DFT results

Within DFT-LDA, TaZrC2 in R-3m is found to have an electronic density of states near the Fermi level (within about 0.4 eV) of 0.277 states/eV per atom.

titanium nitride(001) surface (film 10.5 angstroms in thickness) was studied in DFT-LDA, where its electronic density of states near the Fermi level (within about 0.2 eV) equals 0.403 states/eV per atom.

A neutral P-site vacancy (VP) (next to 3 Al and 1 In) in Al4InP3As2 in Cm (30-atom simulation cell, with respect to the elemental phases) was studied in SCAN (remark: doubtful: it includes the strain energy of another functional's geometry), where its defect formation energy equals 4.18 eV.

Within r²SCAN, neutral Sb on the In site (SbIn) (next to 1 As and 3 Sb) in In2AsSb in P3m1 (supercell of 36 atoms) is found to have an average outward breathing displacement of the defect's nearest neighbours of 0.125 Å and a maximum atomic displacement in the host lattice of 0.262 Å.

Within GGA-PBE, a neutral Zr interstitial (Zr_i) in PbZr3Hf2 in P-6m2 (24-atom simulation cell, with respect to the elemental phases) (remark: doubtful: it includes the strain energy of another functional's geometry) is found to have a defect formation energy of 5.01 eV.

Within SevenNet-l3i5 (machine-learned potential), SnSiO4 in C222_1 is found to have a shear modulus (VRH average) of 15.96 GPa and an aggregate Young's modulus Y (VRH) of 29.37 GPa.

Within RPBE+D3, ZnCdCa in Ima2 is found to have an electronic density of states near the Fermi level (within about 0.2 eV) of 0.563 states/eV per atom.

InSc3N4(11-20) surface in R-3m (film 8.1 angstroms in thickness) was studied in DFT-LDA, where its ionization potential equals 4.07 eV.